Calculated properties

We ran HSE06 hybrid DFT on an F-decorated O vacancy near the Al2O3 interface on the As-terminated GaAs(001) surface (interface 1 (upper GaAs(001), As-terminated, against Al2O3) + 1.8 Å into a-Al2O3) (remark: one site in one model; not checked against measurements) and found that its binding energy (positive if bound) relative to a free F atom (Fermi level at the VBM of GaAs) is 5.81 eV.
When a Ge dangling bond (backed by three Ge) with added F near the interface of GeO2 on Ge(001) (model 2) (0.0 Å from interface 2 on the Ge side) is calculated with r2SCAN meta-GGA (remark: one site in one model; the site was built around H, so may be tight; a lower structure may be missing; not checked against measurements), the binding energy (positive if bound) relative to a free F atom (charge 0 before and after) is 4.42 eV, the binding energy (positive if bound) relative to a free F atom (Fermi level at the VBM of Ge) is 4.25 eV, the binding energy (positive if bound) relative to a free F atom (Fermi level at mid-gap of Ge) is 4.12 eV and the binding energy (positive if bound) relative to a free F atom (Fermi level at the CBM of Ge) is 3.99 eV.